At the HSE06 level, a Si atom (bonded to 4 O at 1.58 to 1.80 Å; 2.7 Å from the defect's centre; 3.3 Å into the amorphous SiO2 from the interface) at an O vacancy (charge +2; 5.2 Å into the amorphous SiO2 from the interface) in a stack of SiO2 on Si3N4 (remark: one small model of the interface) shows a ground-state IAO charge of Si of 1.83 e. At the HSE06 level, a Si atom (bonded to 1 H at 1.46 Å and 3 O at 1.63 to 1.65 Å; bonded to the added H; 2.0 Å into the amorphous SiO2 from the interface) at interstitial H (charge -1; 2.0 Å into the amorphous SiO2 from the interface) in a stack of SiO<sub>2</sub>/Si<sub>0.5</sub>Ge<sub>0.5</sub>(001) strained to Si (remark: one small model of the interface; the alloy is an ordered stand-in) shows a ground-state IAO charge of Si of 1.54 e. At the HSE06 level, a Si atom (bonded to 3 O at 1.62 to 1.65 Å and 1 Si at 2.33 Å; 1.5 Å from the defect's centre; 1.7 Å into the amorphous SiO2 from the interface) at an O vacancy (charge 0; 2.5 Å into the amorphous SiO2 from the interface) in a stack of SiO<sub>2</sub>/Si(111) (remark: one small model of the interface) shows a ground-state IAO charge of Si of 1.38 e. According to HSE06, a Si atom (bonded to 3 N at 1.73 to 1.77 Å and 1 Si at 2.64 Å; 1.3 Å from the defect's centre; 3.3 Å into the amorphous Si3N4 from the interface at the N face (000-1) of Al0.25Ga0.75N) at an N vacancy (charge -1; 4.0 Å into the amorphous Si3N4 from the interface at the N face (000-1) of Al0.25Ga0.75N) in a stack of Si<sub>3</sub>N<sub>4</sub> on polar-face Al<sub>0.25</sub>Ga<sub>0.75</sub>N (remark: one small model of the interface; a bond of the stack has broken) has a ground-state IAO charge of Si of 0.98 e.